r2SCAN meta-GGA gives Ti5BSb3 (P63/mcm) a volume of 16.8 Å³/atom. r2SCAN meta-GGA gives BaY2Hf3Te3 (I4/mmm) a volume of 28.9 Å³/atom. r2SCAN+rVV10 predicts that Ta7Nb6Te26 (tantalum niobium telluride) (Ama2) has a volume of 28.8 Å³/atom. r2SCAN meta-GGA predicts that Zr3CoSi3 (zirconium cobalt silicide) (Cmcm) has a volume of 16.3 Å³/atom. r2SCAN+rVV10 predicts that kesterite AgCuZnSnSe4 has a volume of 24.3 Å³/atom. r2SCAN meta-GGA gives ZrV2O4 (zirconium vanadium oxide) (P3121) a volume of 11.3 Å³/atom. r2SCAN meta-GGA gives SiB3O6 (Pa-3) a volume of 15.1 Å³/atom. r2SCAN+rVV10 predicts that Tl8RuP7O16F16 (Amm2) has a volume of 16.6 Å³/atom. r2SCAN+rVV10 predicts that AlIrBr2Cl4 (C2/c) has a volume of 23.6 Å³/atom. r2SCAN meta-GGA gives intermetallic Ta2VCo3 (P63/mmc) a volume of 12.9 Å³/atom. r2SCAN meta-GGA gives NbPd3Te (niobium palladium telluride) (Pmmm) a volume of 19.5 Å³/atom. r2SCAN meta-GGA predicts that intermetallic Mo3Sn (P4/nmm) has a volume of 18.1 Å³/atom.